{"formula": "cubic HfCo3B", "sg": "Pm-3m", "xc": "HISS", "frequency of the lowest Γ-point optical mode (negative values denote imaginary frequencies) [1/cm]": 147.2}
{"formula": "trigonal CaScAu2Ga2", "sg": "P-3m1", "case": "under 8 GPa", "xc": "DFT-PBEsol", "frequency of the lowest Γ-point optical mode (negative values denote imaginary frequencies) [1/cm]": 78.87}
{"formula": "monoclinic Sc4S4TeSe", "sg": "C2/m", "xc": "DFT-PBEsol", "frequency of the lowest Γ-point optical mode (negative values denote imaginary frequencies) [1/cm]": 21.71}
{"formula": "triclinic Be2AsP7", "sg": "P1", "xc": "DFT-PBEsol", "frequency of the lowest Γ-point optical mode (negative values denote imaginary frequencies) [1/cm]": 125.8}
{"formula": "orthorhombic ZrRhPdAu", "sg": "Pmmm", "case": "uniaxial strain ε = +0.8% along [010]", "xc": "DFT-PBEsol", "frequency of the lowest Γ-point optical mode (negative values denote imaginary frequencies) [1/cm]": 121.6}
{"formula": "tetragonal PtPdSi4", "sg": "P4/mmm", "case": "under 5 GPa", "xc": "DFT-HSE06", "frequency of the lowest Γ-point optical mode (negative values denote imaginary frequencies) [1/cm]": 71.41}
{"formula": "SrZnC2O6", "sg": "R-3", "case": "+0.75% biaxial strain in the (10-10) plane", "xc": "DFT-r2SCAN", "frequency of the lowest Γ-point optical mode (negative values denote imaginary frequencies) [1/cm]": 83.03, "mean high-frequency relative permittivity": 2.836, "isotropically averaged refractive index n(λ → ∞)": 1.684}
{"formula": "tetragonal MgRuPd2", "sg": "P4/mmm", "xc": "DFT-r2SCAN", "frequency of the lowest Γ-point optical mode (negative values denote imaginary frequencies) [1/cm]": 117.8}